## Hf3Ru3SiP2 in P-62m
r²SCAN results
E_form: -1.14 eV atom⁻¹

## orthorhombic TaMnRhPt in No. 47
r²SCAN results
E_form: -0.60 eV atom⁻¹